First-principles data

DFT (PBEsol) gives the (100) surface of CaPd2PAs (I4mm) (6.3 Å film) a density of states within about 0.2 eV of the Fermi level of 0.379 states/eV per atom.
r2SCAN meta-GGA predicts that the (11-20) face of NiAs-type SeTi (P6_3/mmc, No. 194) (10.1 Å film) has a density of states within about 0.2 eV of the Fermi level of 0.692 states/eV per atom.